Simulation summary

r2SCAN+SOC run on Zr3RuLiZn (I4/mmm) finished: enthalpy of formation = -0.3 eV per atom
DFT-PBEsol run on Ba4CaTe5 (R-3m) finished: enthalpy of formation = -1.8 eV per atom